[DFT-PBEsol] Pd2Te (P63/mmc): density of states within about 0.2 eV of the Fermi level = 0.569 states/eV per atom, Drude plasma energy (mean over directions) = 6.083 eV, Drude plasma energy (in the basal plane) = 6.002 eV, Drude plasma energy (along c) = 6.243 eV, resistivity times mean free path, ρλ (mean over directions) = 9.754 10⁻¹⁶ Ω m², resistivity times mean free path, ρλ (in the basal plane) = 10.21 10⁻¹⁶ Ω m²